Computed values

Formula; Symmetry; Case; Functional; Result
hexagonal GaN; -; Ir in an interstitial position, charge 0, spin 1/2, about Cs symmetry, nucleus: Ga with 4 N at 1.88 to 1.96 Å, 3.63 Å from the atom with the most spin, mean of 2 alike; PBEsol on HSE06 geometries; "⁶⁹Ga nuclear quadrupole coupling eQV_zz/h -9.68 MHz; Voronoi spin population of the atom 0.010 electrons"
beta-Ga2O3; C2/m; W on Ga's site, charge +1, spin 1, on the Ga site with 6 O at a mean 2.00 Å, about C1 symmetry, nucleus: Ga with 6 O at 1.92 to 2.08 Å, 3.1 Å from the atom with the most spin; HSE06; "⁶⁹Ga nuclear quadrupole coupling eQV_zz/h 11.2 MHz; asymmetry parameter η 0.11; Voronoi spin population of the atom 0.014 electrons; PAW-sphere s spin population of the atom 0.011 electrons; p-projected spin magnetization within the atom's PAW sphere 0.004 electrons; N_d↑ − N_d↓ in the atom's PAW sphere 0.001 electrons"